Task: estimate the DFT-PBEsol result for a neutral Zn interstitial (Znᵢ) in intermetallic La₆PtZn₅ (C2/m) (relative to the pure elements, supercell of 36 atoms).
Answer: energy of formation 0.53 eV